Calculated properties

Calculations on the Ga-vacancy pair (Ga_Al–v_Al) in wurtzite AlN (P63mc) (charge 0, spin 3/2, about Cs symmetry, nucleus: N with 2 Al at 1.86 Å and 1 Ga at 1.92 Å, 3.44 Å from the atom with the most spin) with r²SCAN on HSE06 geometries (remark: in a test radical the isotropic part was over 25% off the all-electron value) yield an isotropic ¹⁴N hyperfine coupling a of 17.7 MHz and an axial ¹⁴N hyperfine coupling b (A∥ = a + 2b) of 10.6 MHz.